amorphous HfO2 with 6.7 OH per nm², recoil ejection of Hf(OH) from the surface, kick along the outward normal to the group Hf(OH) as a whole, which has 5 Hf-O bonds to the surface and whose Hf lies 3.64 Å below the highest atom, 1.19 nm² cell at 0 K, one trajectory after a recoil of 21.96 eV, the departing fragment being the kicked atoms with any ligands that hung on them, less any that have broken away | r2SCAN molecular dynamics (remark: may be off, as the trajectory didn't conserve energy well; a learned potential made the glass) | force pulling the departing fragment back (at 259.5 fs) -0.10 eV/Å